Calculated properties

| formula | system | functional | remark | result |
|---|---|---|---|---|
| interstitial O at the ZrSi2(010)/Si(001) interface | 1.69×10¹⁴ per cm² | HSE | an idealized interface; the same calculation in r2SCAN failed its lab check | electron Schottky barrier height 0.31 eV; SBH for holes 0.84 eV |
| orthorhombic IrGe(011) on top of hexagonal chromium aluminum carbide (0001) | - | r²SCAN+rVV10 | - | work of separation 4.04 J/m^2; minimum interfacial distance 2.28 Å; contact potential difference V_CPD 0.10 eV |
| In0.6875Al0.3125P/In0.625Al0.375As on InP(001) | - | HSE06 with spin–orbit coupling | - | conduction band offset ΔEc (positive if lower in In0.6875Al0.3125P) -0.369 eV; valence band offset ΔEv (positive if lower in In0.625Al0.375As) -0.317 eV; calculated band gap Eg of In0.6875Al0.3125P 1.835 eV; calculated band gap Eg of In0.625Al0.375As 1.149 eV |
| hexagonal niobium diboride (0001) on top of hexagonal rhenium(0001) | - | r²SCAN+rVV10 | - | work of separation 5.52 J/m^2; minimum interfacial distance 2.62 Å; contact potential difference V_CPD -0.51 eV |
| β-Ta2N(10-10) on top of c-BN(110) | - | r²SCAN+rVV10 | - | minimum interfacial distance 1.67 Å; interface dipole potential step ΔV -1.10 eV |
| hexagonal aluminum nitride (0001)A/orthorhombic indium monosulfide (101) interface | - | r²SCAN+rVV10 with HSE06 band edges | - | valence band offset ΔEv (positive if lower in InS) -1.33 eV; conduction band offset ΔEc (positive if lower in InS) 2.43 eV |
| β-In0.25Al0.75GaO3/β-Al1.5In0.25Ga0.25O3 interface on β-Al1.25Ga0.75O3(010) | - | a dielectric-dependent hybrid with spin–orbit coupling | this method failed a lab check: barrier for holes | valence band offset ΔEv (positive if lower in β-Al1.5In0.25Ga0.25O3) 0.257 eV |
| indium/zinc oxide (000-1) stack | - | r²SCAN | - | interfacial energy 0.26 J/m^2 |
| amorphous Ga0.6Zn0.4O1.3 on Si | - | dielectric-dependent PBE0 | a learned potential made the glass; this method failed its lab check | calculated gate dielectric bandgap 4.156 eV |
| P63mc BeO(11-20) on Im-3m W(100) | - | r²SCAN+rVV10 | this method missed its lab check | zero-frequency relative permittivity of the film in the normal direction 6.69 |
| R-3m Ba3V2O8(01-15) on I-4 ZnAl2Se4(100) | - | r²SCAN+rVV10 with HSE06 band edges | - | valence band offset ΔEv (positive if lower in ZnAl2Se4) -1.11 eV; conduction band offset ΔEc (positive if lower in ZnAl2Se4) 1.00 eV |
| film of lead(001) on N-ended ε-Fe2N-type ditantalum nitride (−12−11) | - | r²SCAN+rVV10 | - | work of separation 1.50 J/m^2; work of adhesion (limited to the metal's work of cohesion) 0.93 J/m^2; Young's contact angle 0 degrees; film–substrate separation 1.68 Å |